{"formula": "NdRhO₃ (001) (Pnma)/GaAs (110) (F4̄3m) heterojunction", "xc": "r2SCAN+rVV10 with HSE06 band edges", "remark": "4f levels left out", "Ev(NdRhO₃) - Ev(GaAs) [eV]": -1.09, "Ec(NdRhO₃) - Ec(GaAs) [eV]": -0.131}
{"formula": "Fm-3m Rb2Se(111) on Fm-3m ZrO2(111)", "xc": "r2SCAN+rVV10 with HSE06 band edges", "Ev(Rb₂Se) - Ev(ZrO₂) [eV]": 4.14, "Ec(Rb₂Se) - Ec(ZrO₂) [eV]": 1.78}
{"formula": "SrTiO₃ (110) (Pm3̄m)/ScAlN₂ (110) (Pmc2₁) [wurtzite (10-10)] heterojunction", "xc": "r2SCAN+rVV10 with HSE06 band edges", "Ev(SrTiO₃) - Ev(ScAlN₂) [eV]": -1.75, "Ec(SrTiO₃) - Ec(ScAlN₂) [eV]": -2.62}
{"formula": "Ba₃P₄ (100) (Fdd2)/AlNbO₄ (001) (C2/m) heterojunction", "xc": "r2SCAN+rVV10 with HSE06 band edges", "Ev(Ba₃P₄) - Ev(AlNbO₄) [eV]": 3.70, "Ec(Ba₃P₄) - Ec(AlNbO₄) [eV]": -0.347}
{"formula": "Si₂N₂O (110) (Cmc2₁)/AlGaN₂ (010) (Pmc2₁) [wurtzite (10-10)] heterojunction", "xc": "r2SCAN+rVV10 with HSE06 band edges", "Ev(Si₂N₂O) - Ev(AlGaN₂) [eV]": -0.217, "Ec(Si₂N₂O) - Ec(AlGaN₂) [eV]": 2.04}
{"formula": "InSbS₃ (001) (Pnma)/Mg₃P₂O₈ (011) (P2₁/c) heterojunction", "xc": "r2SCAN+rVV10 with HSE06 band edges", "Ev(InSbS₃) - Ev(Mg₃P₂O₈) [eV]": 2.28, "Ec(InSbS₃) - Ec(Mg₃P₂O₈) [eV]": -2.81}
{"formula": "La₂Hf₂O₇ (110) (Fd3̄m)/CdZnTe₂ (100) (P4̄m2) [zincblende (110)] heterojunction", "xc": "r2SCAN+rVV10 with HSE06 band edges", "Ev(La₂Hf₂O₇) - Ev(CdZnTe₂) [eV]": -2.52, "Ec(La₂Hf₂O₇) - Ec(CdZnTe₂) [eV]": 1.85}
{"formula": "Ga₂O₃ (011̄2) (R3̄c)/ZrSe₃ (001) (P2₁/m) heterojunction", "xc": "r2SCAN+rVV10 with HSE06 band edges", "Ev(Ga₂O₃) - Ev(ZrSe₃) [eV]": -1.80, "Ec(Ga₂O₃) - Ec(ZrSe₃) [eV]": 1.88}
{"formula": "CaSnO₃ (010) (Pnma)/SrTiO₃ (100) (Pm3̄m) heterojunction", "xc": "r2SCAN+rVV10 with HSE06 band edges", "Ev(CaSnO₃) - Ev(SrTiO₃) [eV]": -0.656, "Ec(CaSnO₃) - Ec(SrTiO₃) [eV]": 0.216}
{"formula": "P-3m1 ZrS2(0001) on P63/mmc Al5C3N(0001)", "xc": "r2SCAN+rVV10 with HSE06 band edges", "Ev(ZrS₂) - Ev(Al₅C₃N) [eV]": -1.20, "Ec(ZrS₂) - Ec(Al₅C₃N) [eV]": -1.83}
{"formula": "BaTiSi₃O₉ (0001) (P6̄c2)/PbS (110) (Fm3̄m) heterojunction", "xc": "r2SCAN+rVV10 with HSE06 band edges", "Ev(BaTiSi₃O₉) - Ev(PbS) [eV]": -3.34, "Ec(BaTiSi₃O₉) - Ec(PbS) [eV]": 1.28}
{"formula": "Cs₂TeCl₆ (111) (Fm3̄m)/SnS₂ (0001) (P3̄m1) heterojunction", "xc": "r2SCAN+rVV10 with HSE06 band edges", "Ev(Cs₂TeCl₆) - Ev(SnS₂) [eV]": 0.681, "Ec(Cs₂TeCl₆) - Ec(SnS₂) [eV]": 1.59}
{"formula": "C (100) (Fd3̄m)/K₂SnCl₆ (100) (Fm3̄m) heterojunction, lattice match 2", "xc": "r2SCAN+rVV10 with HSE06 band edges", "Ev(C) - Ev(K₂SnCl₆) [eV]": 0.829, "Ec(C) - Ec(K₂SnCl₆) [eV]": 2.44}
{"formula": "CsICl₂ (011̄2) (R3̄m)/ZnSnP₂ (101) (I4̄2d) heterojunction", "xc": "r2SCAN+rVV10 with HSE06 band edges", "Ev(CsICl₂) - Ev(ZnSnP₂) [eV]": -1.69, "Ec(CsICl₂) - Ec(ZnSnP₂) [eV]": -0.200}
{"formula": "P-6m2 GaSe(0001) on I-42d CuPN2(110)", "xc": "r2SCAN+rVV10 with HSE06 band edges", "Ev(GaSe) - Ev(CuPN₂) [eV]": 0.387, "Ec(GaSe) - Ec(CuPN₂) [eV]": -1.12}
{"formula": "SiC (110) (F4̄3m)/GeS (001) (Pnma) heterojunction, lattice match 2", "xc": "r2SCAN+rVV10 with HSE06 band edges", "Ev(SiC) - Ev(GeS) [eV]": -0.299, "Ec(SiC) - Ec(GeS) [eV]": 0.236}
{"formula": "BaTiO₃ (112̄0) (R3m)/ZnGeAs₂ (110) (I4̄2d) heterojunction", "xc": "r2SCAN+rVV10 with HSE06 band edges", "Ev(BaTiO₃) - Ev(ZnGeAs₂) [eV]": -3.70, "Ec(BaTiO₃) - Ec(ZnGeAs₂) [eV]": -1.05}
{"formula": "P-3m1 BaMg2Bi2(10-11) on I4/mmm Ca4Sb2O(001)", "xc": "r2SCAN+rVV10 with HSE06 band edges", "Ev(BaMg₂Bi₂) - Ev(Ca₄Sb₂O) [eV]": 0.788, "Ec(BaMg₂Bi₂) - Ec(Ca₄Sb₂O) [eV]": -0.00614}
{"formula": "ZnS (110) (F4̄3m)/CaCO₃ (213̄4) (R3̄c) heterojunction", "xc": "r2SCAN+rVV10 with HSE06 band edges", "Ev(ZnS) - Ev(CaCO₃) [eV]": 1.90, "Ec(ZnS) - Ec(CaCO₃) [eV]": -1.83}
{"formula": "AgCl (110) (Fm3̄m)/CuGaS₂ (101) (I4̄2d) heterojunction, lattice match 2", "xc": "r2SCAN+rVV10 with HSE06 band edges", "Ev(AgCl) - Ev(CuGaS₂) [eV]": -1.34, "Ec(AgCl) - Ec(CuGaS₂) [eV]": -1.16}
{"formula": "KMgH₃ (100) (Pm3̄m)/LiF (100) (Fm3̄m) heterojunction", "xc": "r2SCAN+rVV10 with HSE06 band edges", "Ev(KMgH₃) - Ev(LiF) [eV]": 4.56, "Ec(KMgH₃) - Ec(LiF) [eV]": -3.68}
{"formula": "R32 Ga7Te10(01-12) on P4mm BaTiO3(110)", "xc": "r2SCAN+rVV10 with HSE06 band edges", "Ev(Ga₇Te₁₀) - Ev(BaTiO₃) [eV]": 2.23, "Ec(Ga₇Te₁₀) - Ec(BaTiO₃) [eV]": 0.434}
{"formula": "MoSe₂ (0001) (P6₃/mmc)/ThO₂ (111) (Fm3̄m) heterojunction", "xc": "r2SCAN+rVV10 with HSE06 band edges", "Ev(MoSe₂) - Ev(ThO₂) [eV]": 1.51, "Ec(MoSe₂) - Ec(ThO₂) [eV]": -3.12}
{"formula": "Rb₂S₃ (110) (Cmc2₁)/Al₆Ge₅ (112̄0) (R3̄c) heterojunction", "xc": "r2SCAN+rVV10 with HSE06 band edges", "Ev(Rb₂S₃) - Ev(Al₆Ge₅) [eV]": -0.565, "Ec(Rb₂S₃) - Ec(Al₆Ge₅) [eV]": 1.02}